[DFT-PBEsol] rutile titanium dioxide [#136]: lattice constant a = 4.594 Å, lattice constant c = 2.943 Å, density = 4.270 g/cm³, mean distance to the nearest neighbour = 1.944 Å, mean distance from Ti to its 6 nearest neighbours = 1.955 Å [experiment: a = 4.584, c = 2.953 Å (rutile), density = 4.2 g/cm³ (rutile, specific gravity)]
[PBE+D3(BJ)] Sb2SeTe2, sheet: lattice constant a = 4.157 Å, mean distance to the nearest neighbour = 2.947 Å, height between the outermost atoms = 7.289 Å
[PBE+D3(BJ)] B2S2Te, sheet, two layers, turned 180°, S over B: lattice constant a = 3.098 Å, mean distance to the nearest neighbour = 2.044 Å, height between the outermost atoms = 16.11 Å, spacing of the two layers' centres = 9.624 Å
[PBE+D3(BJ)] tin disulfide, two-dimensional (2D) nanosheet, parallel-stacked bilayer with S directly above non-interfacial S: lattice constant a = 3.665 Å, mean distance to the nearest neighbour = 2.583 Å, height between the outermost atoms = 8.784 Å, spacing of the two layers' centres = 5.819 Å